Simulation summary

| formula | space group | theory | mean bond length at the Se site for 3-fold coordination [Å] |
|---|---|---|---|
| niobium triselenide | P2_1/m | r2SCAN+D3(BJ) | 2.637 |